When Bi1 Cu8 Ga7 O16 (C2/m, No. 12) is calculated with r2SCANh, the theoretical band gap in the presence of spin-orbit coupling is 2.44 eV, the ρ_calc is 6.60 g/cm3 and the formation energy with respect to competing phases is 66 meV/atom.

When As2 Rb2 Sn1 (Ibam, No. 72) is calculated with r2SCAN+rVV10, the net magnetic moment μ is 0.00 μ_B/atom.

When C3 N1 Sc1 Ti2 V1 (Amm2, No. 38) is calculated with r2SCAN meta-GGA, the G-modulus is 194 GPa and the tensile modulus is 464 GPa.

We ran r2SCAN meta-GGA on a F interstitial defect in Nb4 O5 (P4_2/nmc, No. 137) and found that its effective volume of one added fluorine atom is 7.8 Å3 and its net cell magnetic moment change ΔM for one added F atom is 0.22 μ_B.

When As3 Ba3 Nb1 O1 (Pnma, No. 62) is calculated with HSE06 hybrid DFT, the theoretical E_g is 1.60 eV.

When Li2ZnGe (low-temperature β, Li2ZnSi type, P-3m1) is measured, the density is 3.77 g/cm³ (X-ray density, X-ray diffraction). When Li2ZnGe (F-43m) is calculated with r2SCAN+rVV10, the ρ_calc is 4.50 g/cm3, the formation energy with respect to competing phases is 17 meV/atom and the cohesive energy per atom is 2.60 eV per atom.

We ran r2SCAN meta-GGA on F6 Hf1 Hg1 (R-3, No. 148) and found that its equilibrium crystal shape (ECS) elongation is 1.08, its flatness of the minimum-surface-energy crystal shape is 1, its weighted surface energy of the Wulff shape is 0.29 J/m^2 and its 5 nm particle formation energy is -3.066 eV per atom.

We ran PBEsol ΔSCF on Al1 Ca2 F7 (Pnma, No. 62) and found that its Stokes shift of the Ce³⁺ emission is 0.12 eV.

We ran r2SCAN, against HSE06's band edges on Ni substituting for B in B1 N1 (F-43m, No. 216) and found that its donor energy level below the bottom of the conduction band is 4.98 eV, its acceptor level above the VBM is 3.15 eV, its depth ΔE of the deepest defect level from the closer of E_c and E_v is 2.65 eV, its defect PL peak position is 2.68 eV and its classical carrier capture barrier ΔE_b is 3.82 eV.

We ran r2SCAN meta-GGA on Nb5 W4 (P-3m1, No. 164) and found that its ρ_calc is 13.13 g/cm3, its formation energy with respect to competing phases is 4 meV/atom, its cohesive energy per atom is 7.15 eV per atom and its electronic DOS g(E_F) is 0.77 per eV per atom.

We ran r2SCAN+rVV10 on S3 Si1 Th4 (I4/mmm, No. 139) and found that its equilibrium crystal shape (ECS) elongation is 1.05, its flatness of the minimum-surface-energy crystal shape is 1, its weighted surface energy of the Wulff shape is 1.16 J/m^2, its 5 nm particle formation energy is -1.519 eV per atom, its sphericity of the Wulff shape is 0.84 and its A({001})/A_total from the Wulff construction is 26.8 %.

We ran r2SCAN meta-GGA on interstitial Ag in Hf2B3 (Cmcm) (remark: with one B atom pushed out of its site, with the framework broken) and found that its interstitial silver binding energy is -6.02 eV.